Computed values

* Pb4La4Ti7O24 in P1, no. 1: r²SCANh, of the electrons alone, at long wavelengths refractive index 2.404, birefringence 0.103